Q: What does AM05 give for gold incorporated on the nickel sublattice (site 2 of 2) in In<sub>8</sub>CuAgNi<sub>2</sub> (P422) (1 in 4)?
A: The average DOS within approximately ±0.4 eV of the Fermi level is 0.433 states/eV per atom.